formula	system	theory	remark	IIR per cell (E ⊥ surface) [km/mol]
amorphous SiO2 with 4.1 OH/nm²	band of the symmetric C-H stretch of CH2 bonded to two C (mixed with the symmetric C-H stretch of CH3 bonded to C; one mode per cell) at the reacting site before the step O-H* + O-Si(nPr)Cl2* → (O)2Si(nPr)Cl* + HCl (earlier: Si(nPr)Cl3 binds at O-H and loses Cl as HCl), 1.5 nm² supercell	GGA-PBEsol	not checked against measurements; one small patch, and a learned potential made the glass	0.7